Calculated properties

CdZrO3 (space group #161) by r2SCAN => calculated density 6.43 g cm⁻³, decomposition energy (negative if stable) 36 meV/atom, cohesion energy 5.77 eV per atom
Hf4CuSi4 (space group #12) by r2SCAN => calculated density 10.07 g cm⁻³, decomposition energy (negative if stable) -9 meV/atom, cohesion energy 6.13 eV per atom, DOS at EF 0.32 per eV per atom
CaSiN2 (space group Pna21) by r²SCAN+rVV10 => calculated density 3.25 g cm⁻³, decomposition energy (negative if stable) 10 meV/atom, cohesion energy 5.64 eV per atom
Be(OH)F (space group #9) by PBEsol => calculated density 2.15 g cm⁻³
V3MoP4 (space group P-6m2) by r2SCAN => calculated density 5.71 g cm⁻³, decomposition energy (negative if stable) 31 meV/atom, DOS at EF 0.46 per eV per atom
K4CdSb2 (space group #166) by r²SCAN+rVV10 => calculated density 2.77 g cm⁻³, decomposition energy (negative if stable) 34 meV/atom, cohesion energy 2.04 eV per atom
Sr5Mg13N12 (space group #189), NSP calculation by r²SCAN+rVV10 => calculated density 3.69 g cm⁻³, cohesion energy 3.89 eV per atom
LiLaI2 (space group #187) by r²SCAN+rVV10 => calculated density 5.65 g cm⁻³, cohesion energy 3.49 eV per atom
Mg2Ga (space group #141) by r2SCAN => calculated density 3.35 g cm⁻³, decomposition energy (negative if stable) 68 meV/atom, cohesion energy 2.17 eV per atom, DOS at EF 0.30 per eV per atom [measured: Mg2Ga (P-62c): density 3.25 g/cm³ (single crystal, X-ray density)]
Na2MgSn (space group #194) by r2SCAN => calculated density 2.85 g cm⁻³, decomposition energy (negative if stable) -39 meV/atom, cohesion energy 2.07 eV per atom
Hf3N2S (space group #187) by r2SCAN => calculated density 12.41 g cm⁻³, decomposition energy (negative if stable) 153 meV/atom, cohesion energy 6.96 eV per atom, DOS at EF 0.15 per eV per atom
Ac2PdTl4In4 (space group #123) by r2SCAN => calculated density 9.92 g cm⁻³, decomposition energy (negative if stable) 30 meV/atom, cohesion energy 3.09 eV per atom, DOS at EF 0.41 per eV per atom
Na2LiAuTe2 (space group Pmc21) by r²SCAN+rVV10 => calculated density 5.62 g cm⁻³, decomposition energy (negative if stable) 25 meV/atom, cohesion energy 2.97 eV per atom
LiZnP (space group P-4m2) by r2SCAN => calculated density 3.54 g cm⁻³, cohesion energy 2.70 eV per atom
BaTiS3 (space group #36) by r2SCAN => calculated density 4.00 g cm⁻³, decomposition energy (negative if stable) -12 meV/atom, cohesion energy 5.06 eV per atom
Co2NiBe2B (space group #63) by r2SCAN => calculated density 7.02 g cm⁻³, cohesion energy 4.94 eV per atom, DOS at EF 0.25 per eV per atom
Cs3LaI4Br2 (space group #14) by r²SCAN+rVV10 => calculated density 4.00 g cm⁻³, decomposition energy (negative if stable) 55 meV/atom, cohesion energy 3.40 eV per atom
AlSCl (space group #31) by r²SCAN+rVV10 => calculated density 2.23 g cm⁻³, decomposition energy (negative if stable) 7 meV/atom, cohesion energy 4.23 eV per atom [measured: AlSCl (orthorhombic): density 1.87 g/cm³]
L12 YbAl3 by r2SCAN => calculated density 5.70 g cm⁻³, decomposition energy (negative if stable) -8 meV/atom, cohesion energy 3.59 eV per atom, DOS at EF 0.46 per eV per atom [measured: density 5.683 g/cm³ (X-ray density)]
La3TiSb5 (space group P63/mcm) by r²SCAN+rVV10 => calculated density 7.16 g cm⁻³, decomposition energy (negative if stable) -18 meV/atom, cohesion energy 4.69 eV per atom, DOS at EF 0.31 per eV per atom
ZnIn2Se4 (space group #227) by r²SCAN+rVV10 => calculated density 5.90 g cm⁻³, cohesion energy 3.25 eV per atom [measured: ZnIn2Se4 (defect chalcopyrite, I-4): density 5.44 g/cm³]
Cu4TiTe4 (space group #121) by r2SCAN => calculated density 6.31 g cm⁻³, decomposition energy (negative if stable) 0 meV/atom, cohesion energy 3.61 eV per atom
Na3Li9As4 (space group #221) by r2SCAN => calculated density 2.83 g cm⁻³, decomposition energy (negative if stable) 28 meV/atom, cohesion energy 2.53 eV per atom
ZrAuTl (space group #216) by r2SCAN => calculated density 11.83 g cm⁻³, decomposition energy (negative if stable) 41 meV/atom, cohesion energy 4.09 eV per atom
BaHgIn2P2 (space group #166) by r2SCAN => calculated density 5.77 g cm⁻³, cohesion energy 2.92 eV per atom
NH4In2I3 (space group #35) by rev-vdW-DF2 => calculated density 4.63 g cm⁻³
BaZnAlI7 (space group #1) by r²SCAN+rVV10 => calculated density 4.33 g cm⁻³, decomposition energy (negative if stable) 44 meV/atom
Sr2LaP2 (space group #164) by optB86b-vdW => calculated density 3.57 g cm⁻³, decomposition energy (negative if stable) 74 meV/atom, DOS at EF 0.29 per eV per atom
Sr2SnGeO6 (space group #87) by r2SCAN => calculated density 6.35 g cm⁻³, decomposition energy (negative if stable) 45 meV/atom, cohesion energy 5.23 eV per atom
YAgSe2 (space group P-421m) by r²SCAN+rVV10 => calculated density 6.09 g cm⁻³, cohesion energy 4.66 eV per atom [measured: YAgSe2 (orthorhombic, AgErSe2 type, P212121): density 5.79 g/cm³ (X-ray density)]
Pd2SnSb (space group #187) by PBEsol => calculated density 9.47 g cm⁻³, DOS at EF 0.43 per eV per atom
CaGeP2S6 (space group #7) by r2SCAN => calculated density 2.72 g cm⁻³, decomposition energy (negative if stable) 30 meV/atom, cohesion energy 3.80 eV per atom